| compound | system | theory | remark | isotropic ¹⁷O hyperfine coupling [MHz] | principal ¹⁷O hyperfine value (smallest in size) [MHz] | principal ¹⁷O hyperfine value (middle in size) [MHz] | principal ¹⁷O hyperfine value (largest in size) [MHz] |
|---|---|---|---|---|---|---|---|
| low-density amorphous InGaZnO$_{4}$ (4.75 g/cm³) | O atom (neighbours Ga at 1.80 Å (which has 3 O), Zn at 1.89 Å (4 O), Zn at 1.96 Å (4 O); 2.88 Å from the defect) at an O vacancy holding one H (charge 0; as H on metal; the missing O was bonded to 1 Ga and 3 Zn; nearest metals Ga at 1.6 Å, Zn at 1.8 Å, Zn at 2.2 Å, Zn at 3.7 Å and Zn at 3.8 Å) | DFT (r2SCAN) | not checked against measurements; a learned potential made the glass; this form is never the stable one in HSE06 | -63.3 | -46.7 | -47.5 | -95.8 |